zinc-blende AlAs, P substitutional on Al, q = +2 | DFT-HSE06 | distance from P to As (the 4 nearest As): 2.38 Å | stretching force constant between P and As (the 4 nearest As): 5.5 eV/Å²